DFT results

ordered In0.75Ga0.25S [Cm], +2% biaxial strain parallel to (100); HSE06+D3(BJ); theoretical band-gap energy 1.33 eV
Mg2ScAs2 (magnesium scandium arsenide) [P-3m1], -3% biaxial strain parallel to (10-10); HSE06+D3(BJ); theoretical band-gap energy 0.00 eV